{"formula": "Mn5FeCr6N12", "sg": "P4/mmm", "case": "neutral N vacancy, N-rich", "xc": "r²SCAN", "defect formation energy [eV]": 0.63}
{"formula": "Sr6Gd12Al12O41", "sg": "Cm, no. 8", "case": "neutral gadolinium vacancy (VGd), Gd-rich chemical potentials", "xc": "r²SCAN", "defect formation energy [eV]": 2.35}